First-principles data

Ag1 Ge1 La1 S4 (space group Ama2)
functional: DFT (r2SCAN)
magnetic moment: 0.00 μB/atom

Ba2 Cu2 Se1 (space group R-3m)
functional: DFT (r2SCAN)
heat of formation: -0.88 eV/atom

Al20 Mn2 Th1 (space group Fd-3m)
functional: DFT (r2SCAN)
average volume per atom: 16.3 Å^3/atom

I1 Ru2 Y2 (space group P6_3/mmc)
functional: r2SCAN+rVV10
remark: the magnetic order is undecided
max. atomic moment: 0.61 μ_B
volume magnetization μ0M: 0.11 T
magnitude of the spin polarization at the Fermi level: 13 %
ferromagnetic stabilization energy relative to the lowest competing magnetic order: 0.0 meV per magnetic atom

Ag1 C2 O2 (space group C2/m)
functional: DFT (r2SCAN)
high-frequency dielectric constant: 4.35

cesium pyrosulfate (space group C2)
functional: DFT (r2SCAN)
heat of formation: -1.79 eV/atom

Ga3 Y2 (space group Cmcm)
functional: DFT (r2SCAN)
ρ_calc: 5.81 g/cm³
energy relative to competing phases: 0 meV atom⁻¹
cohesive energy Ec: 4.12 eV/atom
total DOS at the Fermi energy: 0.42 per eV per atom

sodium carbonate (space group C2)
functional: DFT (r2SCAN)
low-frequency dielectric constant: 6.5
expt.: Na2CO3 (C2/m): static permittivity = 8.4 (at 1 kHz)